Calculated properties

wz-CoO(0001) with 5.7 bridging OH nm⁻², as a model of the native oxide on cobalt, full inhibitor layer of butanethiol (bound by BuSH + OH* → C4H9S* + H2O), 1.40 nm² surface unit cell, packing density 5.7 molecules/nm² by r2SCAN+rVV10 → ⟨d(S–Co)⟩ for bonds to the surface 2.33 Å, mean qB of the largest adsorbed fragment of each molecule -0.50 e, supercell dipole moment change from the uninhibited surface, positive when the positive end points to the vacuum 0.23 e Å